Simulation summary

crystal  system  theory  remark  normal kinetic energy of the Cl atom at 9.98 fs [eV]  normal kinetic energy of the Cl atom at 21.4 fs [eV]  normal kinetic energy of the Cl atom at 34.53 fs [eV]  normal kinetic energy of the Cl atom at 47.16 fs [eV]  normal kinetic energy of the Cl atom at 63.93 fs [eV]  normal kinetic energy of the Cl atom at 83.58 fs [eV]
TiN(100), initially bare, with N swapped for 3 Cl at 2.8 nm⁻²  recoil ejection of Cl from the surface, single trajectory, Cl bonded to 3 Ti atoms of the slab and 1.02 Å lower than the highest atom, given 5.088 eV of kinetic energy along the outward normal, 0.71 nm² supercell, T = 0 K  r2SCAN molecular dynamics  the fragment may still share charge with the slab where its flight was stopped  4.54  3.51  2.56  1.94  1.43  1.13